Simulation summary

We ran harmonic transition-state theory on r2SCAN+rVV10//rev-vdW-DF2 on the reaction Mo(NH3)Cl2* → MoCl2* + NH3* on Mo/N-terminated β-Mo2N(001) (remark: the same calculation in rev-vdW-DF2 missed its lab check on barriers; the program warned about an electronic state) and found that its log10 of the reverse rate constant in s⁻¹ at 300 °C, per site at unit coverages is 6.0.

We ran harmonic transition-state theory on r2SCAN+rVV10//rev-vdW-DF2 on the Ru(0001) surface reaction step Zn(C₂H₅)(s) + RuOF₄(s) → Zn(C₂H₅)F(s) + RuOF₃(s), with (s) denoting an adsorbed surface species (remark: the same calculation in rev-vdW-DF2 missed its lab check on barriers) and found that its log10 of the reverse rate constant in s⁻¹ at 300 °C, per site at unit coverages is 7.6.